DFT results

## reaction Mo((CH3)3CN)(N(CH3)2)2* → Mo(N(CH3)2)2* + (CH3)3CN* on Si-terminated hexagonal MoSi2(10-11)
harmonic transition-state theory on r2SCAN+rVV10//rev-vdW-DF2 results
remark: the same calculation in rev-vdW-DF2 missed its lab check on barriers; the saddle has no imaginary mode on a rigid slab
lg(k_fwd/s⁻¹) at 200 °C: 7.6
lg(k_fwd/s⁻¹) at 300 °C: 8.5
lg(k_fwd/s⁻¹) at 400 °C: 9.1
lg(k_rev/s⁻¹) at 300 °C, site-normalised, unit coverages: 1.9